Computed values

PET-OMAD-S (machine-learned potential) run on AgBa2P (space group R-3m) (remark: without LO-TO splitting) finished: top optical phonon = 197 cm-1
GFN1-xTB (tight binding) run on ordered Si2.5Ge1.5C (space group R3m) finished: density of states within about 0.2 eV of the Fermi level = 0.100 states/eV per atom
r2SCAN run on RbKH2I4 (space group I222) finished: mean electron mass = 0.75 m_e
HSE06 run on Ba2O6RhV (space group Fm-3m) finished: energy of formation = -2.3 eV/atom
AM05 run on CdCsF6Y (space group P312), on the lattice of RbCdYF6 finished: theoretical smallest direct gap = 5.274 eV
r2SCAN-L run on RuN2 (space group Pnnm), at 3 GPa finished: theoretical band gap = 0.0 eV
HSE06 run on AlAu2Ti (space group Fm-3m), on the lattice of Zr2TiAl finished: density of states within about 0.2 eV of the Fermi level = 0.437 states/eV per atom, mean Fermi velocity = 5.469 10⁵ m/s
TM run on Hf2NPd (space group R-3m) finished: energy of formation = -1.2 eV/atom
PBEsol run on Au3PdSc2 (space group P4mm) (remark: without LO-TO splitting) finished: top optical phonon = 246 cm-1
rev-vdW-DF2 run on Ca3In2Al (space group Cmmm) finished: density of states within about 0.2 eV of the Fermi level = 0.433 states/eV per atom
HSE06 run on Ir3PtAl4 (space group Pmmm) finished: energy of formation = -1.1 eV/atom
PET-MAD-S 1.6 (machine-learned potential) run on HfMoN (space group P4/nmm) finished: shear modulus (Hill average) = 154.9 GPa, Young's modulus (Hill average) = 381.2 GPa, elastic constant C11 = 432.4 GPa, elastic constant C12 = 155.3 GPa, elastic constant C13 = 133.9 GPa, elastic constant C33 = 411.2 GPa
AK13 run on AlAs2Ga3P2 (space group Pmm2), at 1 GPa finished: mean electronic relative permittivity = 8.462, long-wavelength refractive index (mean over directions) = 2.909
r2SCAN run on AgBi2In2Pd (space group F222) finished: volume = 24 Å³/atom
r2SCAN+D3(BJ) run on BrI2Li2Na (space group I4/mmm), at 2 GPa finished: lowest optical phonon at the zone centre (negative if imaginary) = 50.85 cm⁻¹, mean electronic relative permittivity = 3.626, long-wavelength refractive index (mean over directions) = 1.904, birefringence (extraordinary less ordinary index) = -0.022
r2SCAN+D3(BJ) run on ordered AlAs0.25P0.75 (space group P3m1) finished: volume = 21 Å³/atom